A V$_\text{Ag}^{0}$ center (next to 10 Ag and 2 Al) in Ag$_7$Al (C2/m, monoclinic) (32-atom cell, Ag-rich growth conditions) was studied in PET-MAD-S 1.6 (machine-learned potential), where its defect formation energy equals 0.84 eV.